Calculated properties

When a surface Ru atom (bonded to 9 Ru, and to C of the adsorbate; level with the adsorbate-free surface's top heavy atom; one of 6 alike) beside reacted InMe3 (split into CH3In (on Ru) and 2 × CH3 (on Ru)) on bare Ru(0001) (coverage 0.99 per nm²) is calculated with PBEsol ΔSCF on r²SCAN+rVV10 geometries (remark: its lab check passed, but had no case like this; other products may be lower), the Ru 3d5/2 core-electron binding energy (CEBE) from EF on a scale anchored to one measured line is 279.80 eV and the Ru 3d5/2 binding energy shift relative to the substrate peak is -0.19 eV. We ran RPBE ΔSCF on r²SCAN+rVV10 geometries on a surface Ru atom (bonded to 6 Al and 4 Ru, and to S of the adsorbate; 0.2 Å above the adsorbate-free surface's top heavy atom) beside intact adsorbed thiophene on bare RuAl(110) (coverage 1.00 per nm²) (remark: its lab check passed, but had no case like this; its calibration, in a metal, may not carry over; at best metastable, as a reacted form is lower) and found that its Ru 3d5/2 core-electron binding energy (CEBE) from EF on a scale anchored to one measured line is 278.92 eV. We ran r²SCAN ΔSCF on r²SCAN+rVV10 geometries on a Ru atom (bonded to 10 C, and to Zn of the surface) of intact adsorbed Ru(EtCp)2 on pristine surface of amorphous InGaZnO4 (at a coverage of 0.86/nm²) (remark: its lab check passed, but had no case like this; one small patch, and a learned potential made the glass; its calibration, in a metal, may not carry over; a bond of the surface opens; less sure for a transition metal in a compound) and found that its Ru 3d5/2 XPS binding energy referred to the vacuum level of the surface before adsorption and calibrated to a single measured peak is 287.19 eV. We ran PBEsol ΔSCF on r²SCAN+rVV10 geometries on a Ru atom (in C8H8O2Ru; bonded to 6 C, and to O of the surface) of the adsorbed product of the step Ru(chd)(CO)3 → Ru(chd)(CO)2* + CO (chd = 1,3-cyclohexadiene) on α-cristobalite SiO2(101) with 4.9 single silanols per nm² (coverage 0.61 per nm²) (remark: its lab check passed, but had no case like this; its calibration, in a metal, may not carry over; the product may have lower forms; less sure for a transition metal in a compound) and found that its Ru 3d5/2 XPS binding energy referred to the vacuum level of the surface before adsorption and calibrated to a single measured peak is 286.29 eV. We ran PBEsol ΔSCF on r²SCAN+rVV10 geometries on a Ru atom (in C10H10Ru; bonded to H and 9 C, and to Si of the surface) of reacted RuCp2 (rearranged) on bare NiSi(010), in the setting Pnma, whose b is the shortest axis (coverage 0.89 per nm²) (remark: its lab check passed, but had no case like this; the thin slab distorts; the surface is metastable, as it has a lower form; its calibration, in a metal, may not carry over; other products may be lower; less sure for a transition metal in a compound) and found that its Ru 3d5/2 core-electron binding energy (CEBE) from EF on a scale anchored to one measured line is 280.89 eV. When a Ru atom (in C7H9Ru; bonded to 5 C, and to 3 O and Hf of the surface) of the adsorbed product of the step O-H* + Ru(EtCp)2 → O-Ru(EtCp)* + EtCpH on hydroxylated monoclinic HfO2(-111), with 2.3 terminal OH and 2.3 bridging OH per nm² (coverage 0.76 per nm²) is calculated with r²SCAN ΔSCF on r²SCAN+rVV10 geometries (remark: its lab check passed, but had no case like this; its calibration, in a metal, may not carry over; the product may have lower forms; less sure for a transition metal in a compound), the Ru 3d5/2 XPS binding energy referred to the vacuum level of the surface before adsorption and calibrated to a single measured peak is 285.78 eV. We ran PBEsol ΔSCF on r²SCAN+rVV10 geometries on a Ru atom (in H2O4Ru; bonded to 4 O, and to 3 Si of the surface) of reacted RuO4 (split into Ru (on Si), 2 × OH (with H from the slab, on Si) and 2 × O (on Si)) on Si(111) surface with each outermost Si atom capped by one H atom (at a coverage of 0.87/nm²) (remark: its lab check passed, but had no case like this; its calibration, in a metal, may not carry over; other products may be lower; less sure, as electrons probably drifted into a level that the hole pulls down; less sure for a transition metal in a compound) and found that its Ru 3d5/2 XPS binding energy referred to the vacuum level of the surface before adsorption and calibrated to a single measured peak is 283.33 eV. We ran RPBE ΔSCF on r²SCAN+rVV10 geometries on a Ru atom (bonded to 7 C, and to 3 Rh of the surface) of intact adsorbed Ru(EtCp)2 on bare Rh(111) (coverage 1.01 per nm²) (remark: its lab check passed, but had no case like this; partly dissociated, with a bond stretched by over 18%; its calibration, in a metal, may not carry over; less sure for a transition metal in a compound) and found that its Ru 3d5/2 core-electron binding energy (CEBE) from EF on a scale anchored to one measured line is 279.87 eV.